Computed values

formula; case; functional; remark; result
bare (110)-oriented Mo; band of the Mo-C stretch of C bonded to three Mo and O (one mode per cell) at the reacting site after the step W(CO)6 → W(CO)5* + CO*, 1.1 nm² cell; PBEsol; "not checked against measurements; the product may have lower forms"; out-of-plane IR intensity per cell 0.0 km/mol
bare rutile TiO2(110); ordered monolayer of the carboxylic acid C13H10O2 (R-COOH → RCOO* + H*, R = biphenyl-4-yl, H* on a surface anion), 3.49 molecules per nm², 2 per cell; optB88-vdW on rev-vdW-DF2 geometries; "not checked against measurements; sensitive to the slab's thickness"; grafting energy per molecule from the vapour onto the ungrafted surface (favourable when negative) -2.51 eV